Calculated properties

formula & case & method & Si-N bond length of the newly formed bond in the product [Å] \\
\hline
β-Si$_{3}$N$_{4}$(0001) with mixed NH$_{2}$ (6.0 per nm²) and NH (6.0 per nm²) termination & reaction N-H* + SiMe2(NMe2)2 → N-SiMe(NMe2)2* + CH4 (first ligand exchange), 1.50 nm² cell & r²SCAN+rVV10 & 1.72 \\